When an O atom (bonded to 2 In, 1 Ga and 1 Zn; to 2 In and 1 Zn without the defect; 3.88 Å from the defect) at an O vacancy (charge 0; the missing O was bonded to 2 In and 1 Zn; nearest metals Zn at 1.7 Å, In at 1.9 Å, In at 2.4 Å, Zn at 2.9 Å and Zn at 3.1 Å) in amorphous InGaZnO4 (cooled at 270 K/ps) is calculated with DFT (r2SCAN) (remark: not checked against measurements; a learned potential made the glass; with the core hole its sign may differ), the initial-state contribution to the O 1s binding energy shift from the average over O atoms in the defect-free film is 0.42 eV and the initial-state chemical shift of the O 1s XPS binding energy from the same atom's defect-free value is 0.55 eV.